HSE06 (relaxed in HSE06) run on F_O in a-InGaZnO₄, O site, d(Ga–O) = 1.83, 1.85 Å and d(Zn–O) = 1.96 Å in the defect-free cell (remark: a learned potential made the glass; not checked against measurements; one site in one model; the ion has left its site, so it's more like an interstitial near a neutral vacancy) finished: (+1/-1) level's depth below the conduction band minimum = -0.55 eV